Formula & Symmetry & System & Theory & Remark & Result \\
\hline
barium calcium palladium oxide (Ba$_{2}$CaPdO$_{6}$) & Fm$\bar{3}$m & - & DFT-HSE06 & - & theoretical band gap E$_{g}$ 0.20 eV \\
V$_{2}$MnFe intermetallic & P4/mmm & - & r²SCAN + spin-orbit coupling & - & magnetic anisotropy constant K -0.0077 MJ/m³; magnetic anisotropy energy (MAE) -0.0006 meV per magnetic atom \\
potassium nickel scandium sulfide (KNiScS$_{3}$) & P2$_{1}$/m & - & r²SCAN shifted to the HSE06 gap & - & α$_{dir}$(589 nm) 27 per μm \\
AuSO$_{4}$ & C2/c & Mössbauer signal from 197Au nuclei & DFT-r2SCAN & - & ΔE$_{Q}$(Au) -0.82 mm/s; principal component of the electric field gradient at the gold site -7.38 ×10²¹ V/m²; (V$_{xx}$ − V$_{yy}$)/V$_{zz}$ at the Au site 0.52 \\
RbVO3 & Pbcm & at 300 K & DFT-r2SCAN & - & percentage contribution of four-phonon processes to the scattering of heat-carrying phonons 15; wave-like tunneling share of κ$_{L}$ in percent 16 \\
alpha-SnS & Pnma & H$_\text{i}$ & DFT-HSE06 & - & transition level ε(1+/1−) measured from the VBM 0.96 eV; transition level ε(1+/1−) measured down from the CBM 0.22 eV \\
Mo$_{5}$Cr$_{3}$ intermetallic & Cmmm & - & DFT-r2SCAN & - & Curie temperature 557 K; magnetic transition temperature from mean-field theory (MFT) 605 K; Weiss temperature θ$_{W}$ 605 K; bandwidth of the spin-wave dispersion 432 meV \\
Y$_{2}$Mg$_{3}$Fe$_{2}$ intermetallic & Cmmm & - & r²SCAN + spin-orbit coupling & - & magnetic anisotropy constant K 0.24 MJ/m³; magnetic anisotropy energy (MAE) 0.12 meV per magnetic atom \\
La5Ir3Al2 & I213 & - & DFT-r2SCAN & - & principal component of the electric field gradient at the iridium site 43.0 ×10²¹ V/m²; (V$_{xx}$ − V$_{yy}$)/V$_{zz}$ at the Ir site 0.56; magnitude of e²qQ/h at the Ir site 849 MHz; highest nuclear quadrupole resonance frequency of iridium 446 MHz \\
scandium zinc phosphide (ScZn$_{3}$P$_{3}$) & P6$_{3}$/mmc & holes in the valence band & r²SCAN + spin-orbit coupling & The undoped crystal's own electrons and holes change the coefficient by 10 μV/K or more up to 10¹⁹ per cm³ at 600 K and up to 10²⁰ at 900 K, and the second set's often at heavier doping and lower temperature too. Those values hang on the gap, and on giving electrons and holes the same relaxation time. r2SCAN usually makes a gap too narrow & highest power factor normalised by the relaxation time at 300 K with a Seebeck coefficient of magnitude no less than 100 microvolts per K 5.3 ×10¹⁰ W/(m K² s); highest power factor normalised by the relaxation time at 600 K with a Seebeck coefficient of magnitude no less than 100 microvolts per K 13 ×10¹⁰ W/(m K² s) \\
La$_{3}$CoPt intermetallic & P2$_{1}$/c & - & DFT-r2SCAN & - & principal component of the electric field gradient at the platinum site -24.8 ×10²¹ V/m²; (V$_{xx}$ − V$_{yy}$)/V$_{zz}$ at the Pt site 0.94 \\
aluminum(111)/potassium bromide (001) (rock salt type) interface & - & - & r²SCAN+rVV10 & - & interfacial separation 3.42 Å \\